First-principles data

bare Cu(100), O atom (bonded to H and C) of intact adsorbed HCOOH, coverage 0.99 per nm² by r2SCAN ΔSCF on r2SCAN+rVV10 geometries => E<sub>B</sub>(O 1s) (E<sub>F</sub> = 0, calibrated to one experimental line) 533.75 eV
bare wurtzite ZnO(10-10) surface, surface O atom (bonded to 2 Zn, and to Si of the adsorbate; 0.1 Å below the adsorbate-free surface's top heavy atom) beside the adsorbed product of the step SiCl3* → SiCl2* + Cl* (earlier: Si2Cl6 dissociates at its bond to SiCl3; SiCl3 = trichlorosilyl), at a coverage of 0.75/nm² by PBEsol ΔSCF on r2SCAN+rVV10 geometries (remark: its lab check passed, but had no case like this; the product may have lower forms) => BE(O 1s) relative to E<sub>vac</sub> of the surface prior to adsorption (single-line experimental calibration) 536.80 eV, XPS chemical shift of O 1s from the substrate component 1.18 eV
OH/H-terminated Si<sub>0.5</sub>Ge<sub>0.5</sub>(100) (OH on Si and H on Ge of each dimer, alternating sides along the row), surface O atom (bonded to Si, and to Ti of the adsorbate; level with the adsorbate-free surface's top heavy atom) beside the adsorbed product of the step O-H* + TiCl4 → O-TiCl3* + HCl, at a coverage of 0.82/nm² by PBEsol ΔSCF on r2SCAN+rVV10 geometries (remark: its lab check passed, but had no case like this; one random arrangement of the alloy; the product may have lower forms; less sure, as electrons probably drifted into a level that the hole pulls down) => BE(O 1s) relative to E<sub>vac</sub> of the surface prior to adsorption (single-line experimental calibration) 536.05 eV
hydroxyl-covered m-ZrO<sub>2</sub>(-111) with terminal OH at 2.3/nm², bridging OH at 2.3/nm² and H<sub>2</sub>O at 2.3/nm², surface O atom (bonded to H and Zr, and to In of the adsorbate; accepting an H bond from O; 0.3 Å below the adsorbate-free surface's top heavy atom) beside the adsorbed product of the step O-H* + InMe3 → O-InMe2* + CH4, at a coverage of 0.75/nm² by HSE06 ΔSCF on r2SCAN+rVV10 geometries (remark: its lab check passed, but had no case like this; the product may have lower forms) => BE(O 1s) relative to E<sub>vac</sub> of the surface prior to adsorption (single-line experimental calibration) 536.29 eV, XPS chemical shift of O 1s from the substrate component 1.79 eV
(001)-oriented anatase TiO<sub>2</sub> after surface hydroxylation (4.7 × 10¹⁴ terminal OH groups/cm²), O atom (in C6H15O3Ti; bonded to C and Ti; one of 2 alike) of the adsorbed product of the step O-H* + Ti(OEt)4 → O-Ti(OEt)3* + EtOH, at a coverage of 0.78/nm² by PBEsol ΔSCF on r2SCAN+rVV10 geometries (remark: its lab check passed, but had no case like this; the real surface's full reconstruction is left out; the product may have lower forms) => BE(O 1s) relative to E<sub>vac</sub> of the surface prior to adsorption (single-line experimental calibration) 536.87 eV, XPS chemical shift of O 1s from the substrate component 1.19 eV
trimethylsilylated α-cristobalite SiO<sub>2</sub>(101) (2.4 OSiMe3/nm², 2.4 OH/nm²), O atom (in a molecule with no bond to the surface; bonded to H and C; donating an H bond to O) of intact adsorbed tBuCOOH, at a coverage of 0.61/nm² by HSE06 ΔSCF on r2SCAN+rVV10 geometries (remark: its lab check passed, but had no case like this; one of several forms of this termination; at best metastable, as a reacted form is lower) => BE(O 1s) relative to E<sub>vac</sub> of the surface prior to adsorption (single-line experimental calibration) 538.47 eV, XPS chemical shift of O 1s from the substrate component 1.24 eV
clean β-Ga<sub>2</sub>O<sub>3</sub>(010) surface, surface O atom (bonded to 4 Ga; 1.6 Å below the adsorbate-free surface's top heavy atom) beside reacted H2S (split into SH (on Ga) and H (on O)), at a coverage of 0.73/nm² by r2SCAN ΔSCF on r2SCAN+rVV10 geometries (remark: its lab check passed, but had no case like this; the surface is metastable, as it has a lower form; other products may be lower) => BE(O 1s) relative to E<sub>vac</sub> of the surface prior to adsorption (single-line experimental calibration) 536.83 eV, XPS chemical shift of O 1s from the substrate component 0.49 eV, initial-state O 1s chemical shift referenced to the substrate signal 0.77 eV, relaxation contribution to the O 1s chemical shift with respect to the substrate peak -0.28 eV
clean β-Si<sub>3</sub>N<sub>4</sub>(0001) surface, O atom (bonded to C and Si; one of 2 alike) of intact adsorbed Si(OEt)4, at a coverage of 0.67/nm² by HSE06 ΔSCF on r2SCAN+rVV10 geometries (remark: its lab check passed, but had no case like this; the surface is metastable, as it has a lower form; partly dissociated, with a bond stretched by over 18%) => BE(O 1s) relative to E<sub>vac</sub> of the surface prior to adsorption (single-line experimental calibration) 537.77 eV